Compound  Space group  Case  Functional  E_f [eV]
HfMg  #166  neutral Hf vacancy (V_Hf), 32-atom supercell, Hf-rich conditions  PET-MAD-S 1.6 (machine-learned potential)  1.72